compound  space group  system  theory  remark  total spin magnetic moment of the cell [Bohr magnetons]
CoFeTaTi  F-43m  neutral Ta antisite on the Fe site, supercell size: 32 atoms  r²SCAN  doubtful  12.73